DFT results

At the r2SCAN+rVV10 level, polar orthorhombic (Pca21) Hf0.5Zr0.5O2 with Be on 6.25% of the cation sites and compensating vacancies on 3.12% of the O sites (stress-free, one quasi-random Hf15Zr15Be2O62 cell) shows a direction-averaged clamped-strain static permittivity of 23.3, a clamped static relative permittivity along a (long axis) of 19.5, a static relative permittivity εr along the b axis at constant strain of 23.9 and a low-frequency dielectric constant along [001], the polar axis, at constant strain of 26.6.